Computed values

We ran r²SCAN+rVV10 on PtBi2O4 (#15) and found that its magnetic moment per atom is 0.0 μB/atom.
We ran DFT (r2SCAN) on CoCr2Se4 (C2/m) and found that its magnetic moment per atom is 0.0 μB/atom.
When Si3AsP2 (P-62m) is calculated with r²SCAN+rVV10, the magnetic moment per atom is 0.0 μB/atom.
When HfMoI7 (Cm) is calculated with r²SCAN+rVV10, the magnetic moment per atom is 0.0 μB/atom.
We ran DFT (r2SCAN) on AgHoSe2 (#14) (remark: 4f moments left out) and found that its magnetic moment per atom is 0.0 μB/atom.
We ran r²SCAN+rVV10 on Tl5Se2Br (#140) and found that its magnetic moment per atom is 0.0 μB/atom.
We ran r²SCAN+U on CrNa3F6 (#148) and found that its magnetic moment per atom is 0.3 μB/atom.
We ran hybrid DFT (HSE06) on AcLiSiO4 (#60) and found that its magnetic moment per atom is 0.0 μB/atom.
When Sc3Te4 (#160) is calculated with r²SCAN+rVV10, the magnetic moment per atom is 0.0 μB/atom.
We ran DFT (LDA) on SiPN3 (#9) and found that its magnetic moment per atom is 0.0 μB/atom.
When AlTa2C MAX phase (#194) is calculated with DFT (PBE), the magnetic moment per atom is 0.0 μB/atom.
We ran DFT (r2SCAN) on Ti4CaO9 (#75) and found that its magnetic moment per atom is 0.0 μB/atom.